Calculated properties

An O atom (bonded to 3 Ga; 3.87 Å from the defect) at an O vacancy (charge 0; the missing O was bonded to 1 Ga and 3 Zn; nearest metals Ga at 1.6 Å, Zn at 1.7 Å, Zn at 2.5 Å, Zn at 2.6 Å and Zn at 3.7 Å) in a-InGaZnO4 at a low density of 5.24 g/cm³ was studied in HSE06 on r2SCAN geometries (remark: such values missed their lab check; a learned potential made the glass), where its nuclear quadrupole coupling constant C_Q of ¹⁷O equals 6.02 MHz.